PET-MAD-S 1.6 (machine-learned potential) run on Zr4PdPt3Ge4 in P-43m finished: ΔEf = -1.0 eV atom⁻¹